formula  symmetry  method  result  experiment
CsNaPtSb2  Cmcm  r²SCAN+rVV10  E_form -0.5 eV per atom  -
orthorhombic ferric oxide  Imm2, No. 44  r²SCAN+U  site magnetic moment (max.) 3.93 Bohr magnetons  Fe2O3 (hematite, R-3c): ordered moment 4.9 μB (for Fe, bulk)
orthorhombic zirconium diiodide  Pnma, No. 62  r²SCAN+rVV10  calculated band gap 0.3 eV  ZrI2 (α (β-MoTe2 type), P21/m): band gap 0.1 eV (approximate, electrical)
cubic thallium(III) bromide  I4132, No. 214  r2SCAN meta-GGA  magnetization M 0.0 Bohr magnetons per atom  -